Calculated properties

formula; space group; case; theory; result
Ga7AlAs8; F-43m; Ti on Ga's site, an ordered alloy, on the 24g site with 4 As neighbours at a mean 2.46 Å; DD-RSH-CAM; "shortest Ti–As bond length, q = +1 2.46 Å; Δr(Ti) from the lattice site, q = +1 0.07 Å; shortest Ti–As bond length, q = 0 2.51 Å; Δr(Ti) from the lattice site, q = 0 0.06 Å; shortest Ti–As bond length, q = -1 2.54 Å; Δr(Ti) from the lattice site, q = -1 0.01 Å"
Al4Sb3As; P-43m, No. 215; Ti_Al center, ordered alloy; DD-RSH-CAM; "shortest Ti–As bond length, q = 0 2.56 Å; Δr(Ti) from the lattice site, q = 0 0.16 Å; shortest Ti–As bond length, q = -1 2.62 Å; Δr(Ti) from the lattice site, q = -1 0.11 Å"